Calculated properties

Crystal & Symmetry & Functional & TO phonon at Γ [cm⁻¹] & experiment \\
\hline
LiI & Fm-3m & r²SCAN+D3 & 146 & zone-centre TO phonon = 144 cm⁻¹ (NaCl structure) \\